Calculated properties

The band of the antisymmetric N-C stretch of CH3 bonded to N (one mode per cell) at the reacting site after the step N-H* + SiMe2(NMe2)2 → N-SiMe2(NMe2)* + HNMe2 on β-Si3N4(0001) with 6.0 NH2 and 6.0 NH per nm² (1.5 nm² cell) was studied in rev-vdW-DF2 (remark: not checked against measurements; the product may have lower forms), where its IIR per cell (E ⊥ surface) equals 3.6 km/mol.

The band of the bend of OH bonded to Si (mixed with the Si-O stretch of OH bonded to Si; motion of the slab's own bonds; one mode per cell) at the reacting site after the step O-Hf(C5H5)(NMe2)2* → O-HfH(C5H5)(NMe2)* + MeN=CH2 (earlier: HfCp(NMe2)3 binds at O-H and loses NMe2 as HNMe2) on α-cristobalite SiO2(101) surface with 4.9 single silanol groups per nm² (lateral cell size 1.6 nm²) was studied in PBEsol (remark: not checked against measurements; the product may have lower forms; rough, from few k-points), where its infrared band strength per cell, summed over the two in-plane axes equals 58 km/mol.